Computed values

[PET-OMat-S (machine-learned potential)] MnCuO2 (space group P-1), (100) in-plane biaxial strain of -1.2%: strain energy per atom = 2.759 meV atom⁻¹, mean in-plane stress (negative in compression) = -2.975 GPa
[PET-MAD-S 1.6 (machine-learned potential)] Na2Ag2SeTe (space group P4mm): ΔHf = -0.70 eV per atom
[DFT-HSE06] In2SeS (space group R3m): computed band gap = 1.23 eV
[GFN1-xTB (tight binding)] ordered Mo0.5W0.5S2, isolated sheet, biaxial in-plane strain ε = +1.5% (remark: without LO-TO splitting): highest phonon wavenumber at q = 0 (without LO–TO splitting) = 423 1/cm
[DFT-PBE] ordered Sn0.75Si0.25O2 (space group P2), at the lattice parameters of Sn3GeO8: computed band gap = 1.25 eV
[DFT-PBEsol] NbTaHfSi3 (space group I4mm): crystallographic density Dx = 8.633 g/cm³, nearest-neighbor distance averaged over all atoms = 2.561 Å, a = 3.651 Å, c = 15.48 Å, average Si-site bond length (6 nearest neighbors) = 2.582 Å
[DFT (LDA)] ordered In0.4Al0.4Ga0.2As (space group C2) (remark: doubtful: it includes the strain energy of another functional's geometry): ΔHf = -0.33 eV per atom
[DFT-PBEsol] SnPbTe2 (space group Pmma), (001) biaxial strain, ε∥ = +1%, ε⊥ = 0 (remark: doubtful): DOS within ~0.2 eV of EF = 0.111 states/eV per atom
[DFT-PBEsol] Bi3Al2In (space group P3m1): computed band gap = 0.00 eV
[DFT-r2SCAN] Pd2Co3Fe (space group P3m1): net magnetization = 1.47 μB/atom
[r2SCAN+rVV10] AlBN2 (space group Aem2): a = 5.783 Å, lattice constant b = 5.923 Å, c = 4.712 Å, crystallographic density Dx = 2.708 g/cm³, nearest-neighbor distance averaged over all atoms = 1.546 Å
[DFT-PBEsol] NbRu (space group P4/mmm) (remark: without LO-TO splitting): highest phonon wavenumber at q = 0 (without LO–TO splitting) = 157 1/cm
[DFT-HSE06] Au2ZnSnS4 (space group I-42m): computed Eg^dir = 0.280 eV
[GFN1-xTB (tight binding)] Si3Sn (space group P-4m2), -1.6% biaxial strain in the (001) plane (remark: without LO-TO splitting): highest phonon wavenumber at q = 0 (without LO–TO splitting) = 467 1/cm
[WC] A15 niobium-germanium (space group Pm-3n): DOS within ~0.2 eV of EF = 1.373 states/eV per atom
[RPBE] PdPtCl8 (space group Imm2): DOS within ~0.2 eV of EF = 0.768 states/eV per atom, modulus of rigidity (Hill average) = 8.21 GPa, isotropic Young's modulus in the Voigt–Reuss–Hill (VRH) scheme = 21.90 GPa, Poisson's ratio (Voigt–Reuss–Hill average) = 0.333, speed of sound (longitudinal, polycrystalline) = 2.910 km/s, transverse sound velocity vt of the polycrystalline aggregate = 1.455 km/s